DFT results

- HfO₂ (monoclinic, (010) orientation) between TiN(001) electrode layers, Mg on Hf's site (3.2 Å into the monoclinic HfO2(010) from the electrode's outer plane; nearest its centre are Mg at 0.0 Å, O at 1.9 Å and O at 2.0 Å) in a stack: PBEsol on r2SCAN geometries (remark: atoms' shifts narrowly missed their lab check; one small model of the interface; the stack has a lower, rebuilt form) initial-state Hf 4f binding-energy shift caused by the defect (one atom 3.1 Å from the defect's centre) -0.27 eV, initial-state O 1s binding-energy shift caused by the defect (one atom 3.2 Å from the defect's centre) -0.23 eV, initial-state Hf 4f binding-energy shift caused by the defect (one atom 3.3 Å from the defect's centre, the lower in value of 2 sorts there) -0.21 eV, initial-state Hf 4f binding-energy shift caused by the defect (one atom 3.3 Å from the defect's centre, the higher in value of 2 sorts there) -0.02 eV, initial-state N 1s binding-energy shift caused by the defect (one atom 3.3 Å from the defect's centre) -0.21 eV, initial-state Ti 2p binding-energy shift caused by the defect (one atom 3.4 Å from the defect's centre) 0.18 eV
- Hf₀.₅Zr₀.₅O₂ on Si(001) with an interfacial SiO₂ layer, interstitial H (charge -1; 1.6 Å into the amorphous Hf0.5Zr0.5O2 from the SiO2/Hf0.5Zr0.5O2 interface nearest the channel's lower face; nearest its centre are H at 0.0 Å, Hf at 1.8 Å and O at 2.4 Å) in a stack: PBEsol on HSE06 geometries (remark: atoms' shifts narrowly missed their lab check; one small model of the interface; includes a wider rearrangement of the stack) initial-state Hf 4f binding-energy shift caused by the defect (one atom 3.5 Å from the defect's centre) -0.01 eV, initial-state Zr 3d binding-energy shift caused by the defect (one atom 3.6 Å from the defect's centre) -0.12 eV, initial-state O 1s binding-energy shift caused by the defect (one atom 3.6 Å from the defect's centre, the lower in value of 2 sorts there) -0.08 eV, initial-state O 1s binding-energy shift caused by the defect (one atom 3.6 Å from the defect's centre, the higher in value of 2 sorts there) 0.07 eV